Computed values

At the HSE06 on r²SCAN geometries level, a Ga atom (neighbours O at 1.82, 1.83 and 1.88 Å; H at 1.67 Å; nearest metal Ga at 2.78 Å; 1.67 Å from the defect) at an O vacancy holding one H (charge -1; as H on metal; the missing O was bonded to 2 In and 2 Ga; nearest metals Ga at 1.7 Å, Ga at 1.9 Å, In at 2.9 Å, In at 3.4 Å and In at 3.4 Å) in In-Ga-Zn oxide (amorphous, 3:2:1 metal atomic ratio) (remark: such values missed their lab check; a learned potential made the glass; it may ionize in a larger cell; metals trap two of the electrons, and in HSE06 such forms are almost never as stable as charge +1; includes a lasting rearrangement of the glass) shows a gallium-71 quadrupolar coupling C_Q of -24.7 MHz and a η (EFG) of 0.60.
At the r²SCAN+rVV10 level, (Pb, F) co-doped rutile TiO2 with 1 Pb replacing Ti and 2 F replacing O in 16 formula units (lowest arrangement found, stress-free, space group C2, the ideal rutile cell's axes a ≤ b) (remark: this method missed its lab check; the rutile cell can't hold a distortion that may lower it; the cell is polar, so this may be a frozen ferroelectric's response; undoped rutile TiO2 comes out much too soft) shows a frequency of the soft mode polarized along a of 66 cm-1, a soft-mode frequency (E ∥ b) of 66 cm-1, a soft-mode frequency (E ∥ c) of 66 cm-1, a ratio of the soft-mode dielectric strength to the ionic permittivity along a of 0.14, a soft-mode fraction of the ionic dielectric tensor component ε_ion,bb of 0.14 and a soft-mode fraction of the ionic dielectric constant along c of 0.38.
At the r2SCAN level, InAlP2 (P-4m2) with O on 3.12% of the P sites (6.8×10²⁰ cm⁻³) (ordered alloy, periodic array of neutral dopants, at the undoped r2SCAN lattice, no spin-orbit coupling) (remark: not checked against measurements) shows an O character at the bottom of the conduction band of 0.5 % and a minority-spin CBM minus majority-spin CBM of 0.012 eV.
At the r²SCAN+rVV10 on rev-vdW-DF2 geometries level, an ordered monolayer of the thiol C11H25NS (R-SH → RS* + ½ H2, R = 11-aminoundecyl) on unfunctionalized TiN(100) (3.74 molecules per nm², 1 per cell) (remark: not checked against measurements) shows a monolayer formation energy per molecule from the uncoated substrate and the vapor (negative values favorable) of -2.29 eV and a substrate work function before coating of 2.80 eV.